Simulation summary

Within DFT-r2SCAN, B4N2PAs (space group P3m1) (+0.75% shear strain between [11-20] and [0001]) is found to have an electronic DOS in a window of about ±0.2 eV centered on the Fermi energy of 0.041 states/eV per atom, a strain energy E_s of 0.245 meV/atom and a σ_shear of 1.136 GPa. Within DFT (LDA), NbZrW (space group Imma) (remark: doubtful: it includes the strain energy of another functional's geometry) is found to have an E_form of 0.32 eV atom⁻¹. LaAg₂GeSi (space group I4mm) was studied in DFT (LDA), where its E_form equals -0.52 eV atom⁻¹. Within DFT-HSE06, In₂TaAsO₈ (space group Cmmm) is found to have a transverse elastic wave velocity in the polycrystal of 3.569 km s⁻¹ and a θ_D from the mean sound velocity of 524.4 K.